revPBE run on InGa₂P₂As (space group Imm2, orthorhombic) finished: average electron effective mass = 0.04 m0
PBEsol run on Ba₂ZrPbO₆ (space group I4/m, tetragonal), ε_biax = -0.8% in the (001) plane (remark: doubtful) finished: hole effective mass (harmonic mean over directions) = 2.941 m0